First-principles data

Crystal	Functional	Electron barrier from the first layer into the second layer [eV]	Computed bandgap of the first layer [eV]	Computed bandgap of the second layer [eV]
β-(In$_{x}$Ga$_{1-x}$)$_{2}$O$_{3}$ (x = 0.125)/β-(In$_{x}$Ga$_{1-x}$)$_{2}$O$_{3}$ (x = 0.25) heterojunction on β-In$_{0.25}$Ga$_{1.75}$O$_{3}$(010)	a dielectric-dependent hybrid + spin-orbit coupling	-0.231	4.747	4.449